Simulation summary

Compound; Space group; System; Theory; Remark; Result
Pd5Ag2As; No. 139; -; r²SCAN-L; -; mean density of states in a window of roughly ±0.2 eV centred on EF 0.479 states/eV per atom
Nb2V2B3; C2/m; -; GGA-PBEsol; without LO-TO splitting; ω_max(Γ) 688 cm-1
Zr2Se5S; No. 6; -; r²SCAN+D3(BJ); -; CBM effective mass 0.41 m_0
CuPt2AgAl4; No. 47; -; LDA; doubtful: it includes the strain energy of another functional's geometry; formation enthalpy -0.55 eV per atom
Sc4Po3Te; No. 221; -; HSE; -; bulk modulus B0 63 GPa
Tl2AgRhCl6; No. 225; -; r²SCAN; -; formation enthalpy -0.95 eV per atom
Si3Ge6C; No. 160; ε = +2% along [0001], all other strain components zero; GFN1-xTB (tight binding); -; mean density of states in a window of roughly ±0.2 eV centred on EF 0.117 states/eV per atom
CsCuF6; No. 148; +1% isotropic strain within the (10-10) plane; AM05; -; CBM effective mass 3.63 m_0
Ga2AlB2N5; No. 160; P = 3 GPa; r²SCAN; -; harmonic average of the effective mass of holes over crystal directions 0.711 m_0
C2N2Se3; No. 62; in the C2N2S3 lattice; rVV10; -; calculated E_gap 1.52 eV
BaAg2MnSe4; No. 23; -; GGA-PBEsol; -; "crystallographic density Dx 6.172 g/cc; average nearest-neighbor distance 2.514 Å; cell length a 6.342 Å; cell parameter along the b axis 7.530 Å; c lattice constant 8.157 Å; ⟨dNN⟩ (Se site, 3-fold coordination) 2.571 Å"
Cr2TaMoC4; No. 25; ε_[010] = +1.5%, uniaxial; MS2; -; mean density of states in a window of roughly ±0.2 eV centred on EF 0.479 states/eV per atom